DFT results

β-phase Ga2O3 (C2/m) doped on Ga sites to Lu/(Lu + Ga) = 1.67 at.% (6.3×10²⁰ Lu atoms/cm³), charge-neutral periodic doping, site bonded to 6 oxygen atoms, cell fixed to the undoped r2SCAN lattice, no spin-orbit interaction | r2SCAN (remark: not checked against measurements) | electron–dopant scattering potential (rms matrix element × cell volume) for states 0.56 Å⁻¹ apart and 0.92 eV from the band edge: 25 eV Å³